Simulation summary

Q: What does RPBE give for Li diffusion along the Rh(111)/Al-terminated α-Al2O3(0001) coincidence interface (periodic interface cell with 3:1 surface cells, 30° between the lattices, Al2O3 strain -2.2% × -2.2%) (remark: the same calculation in r2SCAN missed its lab check; an idealized interface; the cell's two interfaces act on each other across the thin layer)?
A: The ΔE_sub of Li relative to the most stable Li state there is 0.25 eV, the E(Li_Rh + V_Rh pair) − E(most stable Li state there) is 0.41 eV and the relative stability of the Li interstitial/interstitialcy (energy above the lowest-energy Li state there) is 0.00 eV.